{"compound": "TaW2Mo8", "space_group": "C2/m", "method": "PBEsol", "bulk modulus K [GPa]": 282}
{"compound": "La2AuCdSi2", "space_group": "P-6m2", "method": "HSE06", "calculated VBM–CBM gap [eV]": 0.0}